Calculated properties

Compound	Symmetry	System	Theory	Remark	Result
Bi2SrO6 (10-11)	P-31m	on: cation	r2SCAN	-	adsorption energy E_ads of H2O on a surface metal or metalloid cation -1.11 eV; adsorption energy E_ads of NH3 on a surface metal or metalloid cation -1.12 eV; ΔΔE_ads(H2O − NH3) at a metal/metalloid ion site 0.00 eV
Ti2MnCaO6 (20-25)	R3	-	r²SCAN+U	-	adsorption energy E_ads of H2O on a surface metal or metalloid cation -1.36 eV; adsorption energy E_ads of NH3 on a surface metal or metalloid cation -1.42 eV; ΔΔE_ads(H2O − NH3) at a metal/metalloid ion site 0.05 eV
trirutile WCr2O6 (001)	-	on: cation	r2SCAN	-	adsorption energy E_ads of H2O on a surface metal or metalloid cation -1.42 eV; adsorption energy E_ads of NH3 on a surface metal or metalloid cation -1.41 eV; ΔΔE_ads(H2O − NH3) at a metal/metalloid ion site -0.01 eV
spinel nickel germanate (100)	-	-	r²SCAN+U	with the H2O split	adsorption energy E_ads of H2O on a surface metal or metalloid cation -1.98 eV
Sc4Zr3O12 (scandium zirconate)	R-3	(0001) surface	r2SCAN	-	adsorption energy E_ads of H2O on a surface metal or metalloid cation -0.74 eV; adsorption energy E_ads of CO on a surface metal or metalloid cation -0.31 eV; ΔΔE_ads(CO − H2O) at a metal/metalloid ion site 0.44 eV
In7GeIrO8 (110)	F-43m	-	r2SCAN	-	adsorption energy E_ads of H2O on a surface metal or metalloid cation -1.21 eV; adsorption energy E_ads of CO on a surface metal or metalloid cation -0.32 eV; ΔΔE_ads(CO − H2O) at a metal/metalloid ion site 0.89 eV
Pb2O3 (lead sesquioxide)	P21/c	(100) surface	r2SCAN	-	adsorption energy E_ads of H2O on a surface metal or metalloid cation -0.77 eV; adsorption energy E_ads of NH3 on a surface metal or metalloid cation -0.66 eV; ΔΔE_ads(H2O − NH3) at a metal/metalloid ion site -0.11 eV
KV3O7	C2/m	(001) surface	r²SCAN+U	-	adsorption energy E_ads of H2O on a surface metal or metalloid cation -0.89 eV; adsorption energy E_ads of NH3 on a surface metal or metalloid cation -0.65 eV; ΔΔE_ads(H2O − NH3) at a metal/metalloid ion site -0.24 eV
rhombohedral lead metaniobate (11-20)	R3m	-	r2SCAN	-	adsorption energy E_ads of H2O on a surface metal or metalloid cation -0.92 eV
brownmillerite-type dicalcium aluminate (211)	-	on: cation	r2SCAN	with the H2O split	adsorption energy E_ads of H2O on a surface metal or metalloid cation -3.76 eV
corundum-type Mg4Ta2O9	P-3c1	(0001) surface	r2SCAN	-	adsorption energy E_ads of H2O on a surface metal or metalloid cation -1.02 eV; adsorption energy E_ads of NH3 on a surface metal or metalloid cation -1.04 eV; ΔΔE_ads(H2O − NH3) at a metal/metalloid ion site 0.02 eV
Gd3AlO6	Cmc21	(110) surface	r2SCAN	with the H2O split	adsorption energy E_ads of H2O on a surface metal or metalloid cation -1.84 eV; ΔΔE_ads(H2O − NH3) at a metal/metalloid ion site -0.88 eV
NiWO4	P2/c	(010) surface, on: cation	r²SCAN+U	-	adsorption energy E_ads of H2O on a surface metal or metalloid cation -1.00 eV; adsorption energy E_ads of NH3 on a surface metal or metalloid cation -1.24 eV; ΔΔE_ads(H2O − NH3) at a metal/metalloid ion site 0.24 eV
CaAs2O6	P-31m	(10-11) surface	r2SCAN	-	adsorption energy E_ads of H2O on a surface metal or metalloid cation -1.12 eV; adsorption energy E_ads of NH3 on a surface metal or metalloid cation -1.08 eV; ΔΔE_ads(H2O − NH3) at a metal/metalloid ion site -0.03 eV
Mn2Ho2O7 (211)	Fd-3m	-	r2SCAN	with the H2O split	adsorption energy E_ads of H2O on a surface metal or metalloid cation -2.75 eV; ΔΔE_ads(H2O − NH3) at a metal/metalloid ion site -1.04 eV
palmierite-type Ba3Nb2O8	R-3m	(01-15) surface	r2SCAN	-	adsorption energy E_ads of H2O on a surface metal or metalloid cation -0.94 eV; adsorption energy E_ads of NH3 on a surface metal or metalloid cation -0.70 eV; ΔΔE_ads(H2O − NH3) at a metal/metalloid ion site -0.25 eV
AgCaAsO4 (010)	Cmcm	-	r2SCAN	-	adsorption energy E_ads of H2O on a surface metal or metalloid cation -1.17 eV; adsorption energy E_ads of NH3 on a surface metal or metalloid cation -1.09 eV; ΔΔE_ads(H2O − NH3) at a metal/metalloid ion site -0.09 eV
PbZrO4	Pnc2	(010) surface, on: cation	r2SCAN	-	adsorption energy E_ads of H2O on a surface metal or metalloid cation -1.07 eV; adsorption energy E_ads of NH3 on a surface metal or metalloid cation -0.87 eV; ΔΔE_ads(H2O − NH3) at a metal/metalloid ion site -0.20 eV
Ba2V2O7	P-1	(001) surface	r2SCAN	-	adsorption energy E_ads of H2O on a surface metal or metalloid cation -0.77 eV; adsorption energy E_ads of NH3 on a surface metal or metalloid cation -0.64 eV; ΔΔE_ads(H2O − NH3) at a metal/metalloid ion site -0.13 eV
trirutile magnesium antimonate (100)	-	-	r2SCAN	with the H2O split	adsorption energy E_ads of H2O on a surface metal or metalloid cation -1.80 eV; ΔΔE_ads(H2O − NH3) at a metal/metalloid ion site -0.06 eV
ZnTeO4 (010)	P2/c	-	r2SCAN	-	adsorption energy E_ads of H2O on a surface metal or metalloid cation -0.97 eV; adsorption energy E_ads of CO on a surface metal or metalloid cation -0.41 eV; ΔΔE_ads(CO − H2O) at a metal/metalloid ion site 0.56 eV
beta-silver gallium oxide (100)	-	-	r2SCAN	with the H2O split	adsorption energy E_ads of H2O on a surface metal or metalloid cation -2.00 eV; ΔΔE_ads(CO − H2O) at a metal/metalloid ion site 1.18 eV
Fe7Si4O16 (100)	P21/c	-	r²SCAN+U	-	adsorption energy E_ads of H2O on a surface metal or metalloid cation -1.38 eV; adsorption energy E_ads of NH3 on a surface metal or metalloid cation -1.58 eV; ΔΔE_ads(H2O − NH3) at a metal/metalloid ion site 0.20 eV
V2Mg2CuO8 (101)	P21/c	-	r²SCAN+U	with the H2O split	adsorption energy E_ads of H2O on a surface metal or metalloid cation -1.39 eV; ΔΔE_ads(H2O − NH3) at a metal/metalloid ion site -0.03 eV